HSE06 ΔSCF on r2SCAN+rVV10 geometries gives a surface Hf atom (bonded to 6 O, and to Cl of the adsorbate; 1.1 Å below the adsorbate-free surface's top heavy atom; one of 2 alike) beside reacted AlCl3 (split into AlCl2 (on Hf and O) and Cl (on Hf)) on HfO2(001) (monoclinic, hydroxylated, bridging OH at 7.6 nm⁻²) (adsorbed at an areal density of 0.95/nm²) (remark: its lab check passed, but had no case like this; other products may be lower; less sure for a transition metal in a compound) a Hf 4f7/2 core-level shift with respect to the substrate line of -0.04 eV.